DFT results

r2SCAN+SOC gives SnSiO₃ (R3̄) a spin splitting ΔEVB of 0.00 meV, a spin-splitting parameter α of the valence band of 0.00 eV Å, a conduction-band spin splitting of 0.00 meV and a conduction-band spin-splitting coefficient α of 0.00 eV Å.
r2SCAN+SOC gives cubic yttrium oxide (Ia3̄) a spin splitting ΔEVB of 0.00 meV, a spin-splitting parameter α of the valence band of 0.00 eV Å, a conduction-band spin splitting of 0.00 meV and a conduction-band spin-splitting coefficient α of 0.00 eV Å.
r2SCAN+SOC gives TaIrS4 (Pmn21) a spin splitting ΔEVB of 1 meV, a conduction-band spin splitting of 10 meV and a conduction-band spin-splitting coefficient α of 0.14 eV Å.
r2SCAN+SOC predicts that Ta₂Ir₂SnGe (Pm) has a spin splitting ΔEVB of 29 meV, a spin-splitting parameter α of the valence band of 0.30 eV Å and a conduction-band spin splitting of 0.00 meV.
r2SCAN+SOC gives C₉H₁₈S₂Te (P2₁) a spin splitting ΔEVB of 15 meV, a conduction-band spin splitting of 48 meV and a conduction-band spin-splitting coefficient α of 0.14 eV Å.
r2SCAN+SOC gives potassium disulfide (P6̄2m) a spin splitting ΔEVB of 0.00 meV and a conduction-band spin splitting of 0.00 meV.
r2SCAN+SOC gives Fr₂NaGaCl₆ (Fm3̄m) a spin splitting ΔEVB of 0.00 meV, a spin-splitting parameter α of the valence band of 0.00 eV Å, a conduction-band spin splitting of 0.00 meV and a conduction-band spin-splitting coefficient α of 0.00 eV Å.
r2SCAN+SOC gives HfZrON2 (I4mm) a spin splitting ΔEVB of 8 meV, a conduction-band spin splitting of 0.00 meV and a conduction-band spin-splitting coefficient α of 0.06 eV Å.
r2SCAN+SOC predicts that SbP₂O₆F (C2/c) has a spin splitting ΔEVB of 0.00 meV, a spin-splitting parameter α of the valence band of 0.00 eV Å, a conduction-band spin splitting of 0.00 meV and a conduction-band spin-splitting coefficient α of 0.00 eV Å.
r2SCAN+SOC gives alpha-SrSiO3 (C2/c) a spin splitting ΔEVB of 0.00 meV, a spin-splitting parameter α of the valence band of 0.00 eV Å, a conduction-band spin splitting of 0.00 meV and a conduction-band spin-splitting coefficient α of 0.00 eV Å.
r2SCAN+SOC gives Hf₂FePtSb₂ (I4̄2d) a spin splitting ΔEVB of 10 meV, a spin-splitting parameter α of the valence band of 0.12 eV Å and a conduction-band spin splitting of 0.00 meV.
r2SCAN+SOC gives Cs3OsN3 (P63/m) a spin splitting ΔEVB of 0.00 meV, a spin-splitting parameter α of the valence band of 0.00 eV Å, a conduction-band spin splitting of 0.00 meV and a conduction-band spin-splitting coefficient α of 0.00 eV Å.
r2SCAN+SOC gives NaSc(CN2)2 (Pbcn) a spin splitting ΔEVB of 0.00 meV, a spin-splitting parameter α of the valence band of 0.00 eV Å, a conduction-band spin splitting of 0.00 meV and a conduction-band spin-splitting coefficient α of 0.00 eV Å.
r2SCAN+SOC predicts that LaBiS₃ (P2₁/m) has a spin splitting ΔEVB of 0.00 meV, a spin-splitting parameter α of the valence band of 0.00 eV Å, a conduction-band spin splitting of 0.00 meV and a conduction-band spin-splitting coefficient α of 0.00 eV Å.
r2SCAN+SOC gives strontium selenite (P2₁/m) a spin splitting ΔEVB of 0.00 meV, a spin-splitting parameter α of the valence band of 0.00 eV Å, a conduction-band spin splitting of 0.00 meV and a conduction-band spin-splitting coefficient α of 0.00 eV Å.
r2SCAN+SOC gives Pb2Pt3O8 (C2/m) a spin splitting ΔEVB of 0.00 meV, a spin-splitting parameter α of the valence band of 0.00 eV Å, a conduction-band spin splitting of 0.00 meV and a conduction-band spin-splitting coefficient α of 0.00 eV Å.